With LDA, we obtain for a sheet of Mg2Cd2I5Cl3 (remark: doubtful: it includes the strain energy of another functional's geometry) a mixing energy relative to isostructural MgCdCl4 and MgCdI4 sheets of 11.57 meV per atom.